{"compound": "adsorbate-free Mo (110) facet", "system": "surface Mo atom (bonded to H and 10 Mo, and to 2 C of the adsorbate; 0.1 Å above the adsorbate-free surface's top heavy atom) beside intact adsorbed acetylacetone (enol), adsorbate coverage of 0.89 per nm²", "method": "RPBE ΔSCF on r2SCAN+rVV10 geometries", "remark": "its lab check passed, but had no case like this", "molybdenum 3d5/2 electron binding energy below the Fermi level after calibration against a single experimental peak [eV]": 227.78, "ΔEB(Mo 3d5/2) relative to the substrate line [eV]": -0.11}